{"compound": "MgRhPtIn intermetallic", "space_group": "F-43m", "method": "r2SCAN", "ratio of absorption cross-section to particle volume for a small sphere suspended in water at wavelengths of 400 to 700 nm [μm²/μm³]": 20, "ratio of absorption cross-section to particle volume for a small sphere suspended in water at wavelengths of 700 to 1350 nm [μm²/μm³]": 7.0}
{"compound": "calcium palladium gallium germanide CaPd2GaGe", "space_group": "P4/nmm", "method": "r2SCAN", "⟨V_Bader⟩(Ca) [Å3]": 13.9, "⟨V_Bader⟩(Pd) [Å3]": 22.0, "⟨V_Bader⟩(Ga) [Å3]": 16.9, "⟨V_Bader⟩(Ge) [Å3]": 18.7}
{"compound": "LaMnAl4 intermetallic", "space_group": "Pmma", "method": "r2SCAN", "minimum manganese–aluminum bond distance d_min [Å]": 2.40, "minimum lanthanum–manganese bond distance d_min [Å]": 2.96}
{"compound": "Cr3Ge", "space_group": "Pm-3n", "method": "r2SCAN", "elastic tensor component C11 [GPa]": 225, "elastic tensor component C12 [GPa]": -1.8, "elastic tensor component C44 [GPa]": 99.7}
{"compound": "rubidium scandium plutonium chloride RbScPuCl6", "space_group": "P-31c", "method": "r2SCAN+U", "ΔE_f [eV/atom]": -2.4}
{"compound": "C16H15ClN2O2S", "space_group": "P-1", "method": "r2SCAN+rVV10", "electric field gradient V_zz at S [×10²¹ V/m²]": 17.7, "quadrupole asymmetry parameter for sulfur": 0.77, "S quadrupolar coupling constant C_Q (absolute value) [MHz]": 29.7, "highest NQR transition frequency for S [MHz]": 16.3, "electric field gradient V_zz at Cl [×10²¹ V/m²]": 35.2, "quadrupole asymmetry parameter for chlorine": 0.12}
{"compound": "Cl6GeMgTl2", "space_group": "R-3", "method": "r2SCAN+rVV10", "computed smallest direct gap [eV]": 3.81, "computed SOC-corrected band gap [eV]": 3.56}
{"compound": "Mg5MnSb4", "space_group": "P3m1", "method": "r2SCAN+rVV10", "in-plane (ab) hole effective mass [m_0]": 1.7, "m_h* (∥ c) [m_0]": 0.21}